First-principles data

* adsorbed Rh(PF₃)₂ on the Si-terminated (011) surface of MnP-type RhSi (axis convention b < a < c): rev-vdW-DF2 net Bader charge on the adsorbate -0.40 e, work function change on adsorption (one adsorbate per 1.58 nm²) 0.25 eV, highest harmonic wavenumber of the adsorbate 834 cm-1
* CoCl adsorbed on the Al/Co-terminated CoAl(110) surface: rev-vdW-DF2 (remark: the program warned about an electronic state) net Bader charge on the adsorbate -0.54 e, work function change on adsorption (one adsorbate per 0.91 nm²) 0.77 eV, highest harmonic wavenumber of the adsorbate 434 cm-1
* single O atom bound to the Ni/Si-terminated NiSi(111) slab already carrying 13.0 extra Si adatoms per nm², periodic surface cell of 1.16 square nanometres: rev-vdW-DF2 net Bader charge on the adsorbate -1.64 e, work function change on adsorption 0.08 eV, highest harmonic wavenumber of the adsorbate 638 cm-1
* CH₂CHCHCH on Ru(101̄1): rev-vdW-DF2 net Bader charge on the adsorbate -0.65 e, work function change on adsorption (one adsorbate per 0.93 nm²) -0.69 eV, highest harmonic wavenumber of the adsorbate 3011 cm-1